Computed values

Q: What does TPSS give for gallium indium nitride (GaIn7N8) (Pmm2)?
A: The mean atomic volume is 15.4 Å³/atom.

Task: estimate the rigid-ion Morse (force field) result for SnSiO4 (Cmmm) (-1.6% biaxial strain in the (100) plane).
Answer: mean atomic volume 9.9 Å³/atom

Task: estimate the PET-OMat-S (machine-learned potential) result for Zr6C5N (C2/m).
Answer: mean atomic volume 12.9 Å³/atom

Q: What does PBEsol give for gallium scandium oxide (GaScO3) (R32)?
A: The mean atomic volume is 10.7 Å³/atom.

Task: estimate the rigid-ion Morse (force field) result for Ba3ZrTi2O9 (Cmmm).
Answer: mean atomic volume 13.5 Å³/atom

Q: What does PBEsol give for cubic CsMnF3 (Pm-3m) (remark: not the ground state)?
A: The mean atomic volume is 16.1 Å³/atom.

Q: What does Stillinger-Weber (force field) give for Zn4S2SeTe (P1) (P1 order with 58% unlike pairs)?
A: The mean atomic volume is 22.9 Å³/atom.

Task: estimate the PBEsol result for lithium aluminum gallium oxide (Li4AlGa3O8) (P1).
Answer: mean atomic volume 10.6 Å³/atom

Task: estimate the PBE result for Ga8P3As2Sb3 (Pm).
Answer: mean atomic volume 24.8 Å³/atom

Task: estimate the r2SCAN result for bismuth ruthenium oxide (BiRuO3) (R3c) (+1.5% biaxial strain in the (0001) plane).
Answer: mean atomic volume 12.2 Å³/atom

Q: What does PBE give for indium gallium oxide (In3GaO6) (R3) (+1% biaxial strain in the (0001) plane)?
A: The mean atomic volume is 12.5 Å³/atom.

Task: estimate the PET-OMAD-S (machine-learned potential) result for the Ti-Mo-Co-Au compound TiMoCoAu (P4mm) (+1.6% biaxial strain in the (001) plane).
Answer: mean atomic volume 14.6 Å³/atom